Compound; Space group; Case; Functional; Result
tetragonal Cs2F5Zn; P4/mmm; biaxial ε∥ = -2%, (001) plane; MACE-MPA-0 (machine-learned potential); "ΔE vs. the undeformed cell 1.727 meV/atom; half-trace of the in-plane stress tensor (compression negative) -0.526 GPa"
zincblende GaSb; F-43m; +0.75% [110]/[001] shear strain; r2SCAN; "ΔE vs. the undeformed cell 0.219 meV/atom; σ_shear 0.317 GPa"